* MgZnSe2 in R3m: r2SCAN0 computed band gap 3.97 eV
* InBi2SbTe6, nanosheet: DFT-PBEsol (remark: doubtful) E_vac − E_CBM 4.63 eV
* Cu6TaNbTe8 in P-42m: DFT-PBEsol E_form -0.24 eV/atom
* trigonal ordered AlP0.5Sb0.5 in P3m1, -1.5% uniaxial deformation along [11-20], cell otherwise fixed: GW (G0W0@PBE) computed band gap 1.05 eV
* cubic AuMnSb in F-43m: revPBE (remark: not the ground state) computed band gap 0.00 eV
* elpasolite LuLiCs2Cl6, at 1.5 gigapascals: HSE03 computed minimum direct energy gap 6.397 eV
* cubic Rh3ScC in Pm-3m: SevenNet-l3i5 (machine-learned potential) lowest optical phonon frequency at Γ (imaginary shown as negative) 100.5 1/cm
* trigonal Co3B (tricobalt boride) in P-3m1: DFT-PBE ⟨ρλ⟩ (orientational average) 6.094 10⁻¹⁶ Ω m², ab-plane ρ × λ 5.652 10⁻¹⁶ Ω m², ρλ product along [001] 7.226 10⁻¹⁶ Ω m²
* ordered SnS1.8Se0.2, nanosheet, biaxial strain ε∥ = +2%: DFT-r2SCAN (remark: doubtful) E_vac − E_CBM 5.29 eV
* SnCdO2 in P4mm, at 4 GPa: rev-vdW-DF2 a-axis lattice constant 4.007 Å, c 15.20 Å, D_calc 7.159 g/cm³, average nearest-neighbor distance ⟨dNN⟩ 2.232 Å, Cd-site bond length averaged over the 4 nearest neighbours 2.222 Å
* rhombohedral ordered Ta1.5Nb1.5Ge in R32, +1.5% uniaxial deformation along [0001], cell otherwise fixed: PET-OMAD-S (machine-learned potential) strain energy Es 2.842 meV/atom, uniaxial stress (tension positive) 3.562 GPa
* trigonal Mo3NbC2N2 in P3m1: MACE-MPA-0 (machine-learned potential) lowest optical phonon frequency at Γ (imaginary shown as negative) 75.60 1/cm